Computed values

r2SCAN predicts that the recoil ejection of O from the surface of initially bare cubic TaN(100), then modified (N replaced by O: 10.4 per nm²) (kick along the outward normal to the O atom, which has 2 O-Ta bonds to the surface and is outermost, 0.77 nm² cell at 0 K) has a mean O–Ta anchoring bond length, pre-kick of 1.94 Å, a Bader charge on the kicked O atom before the kick of -1.13 e and an average QTAIM charge of the Ta atoms directly bonded to it before the impulse of 2.67 e.